Formula	Case	Method	Remark	Isotropic ⁷³Ge hyperfine constant [MHz]	Uniaxial part (A∥ − A_iso)/2 of the Ge-73 hyperfine tensor [MHz]
diamond-cubic germanium	pair made of substitutional S and a Ge vacancy, at the measured lattice, charge +1, spin 1/2, about Cs symmetry, nucleus: Ge with 4 Ge at 2.44 to 2.48 Å, 2.48 Å from the atom with the most spin, mean of 2 alike	r2SCAN on HSE06 geometries	probably depends on the cell's size; sensitive to the k-mesh; rough, as it's sensitive to the k-mesh; the isotropic part lacks core polarization	-7.96	-2.32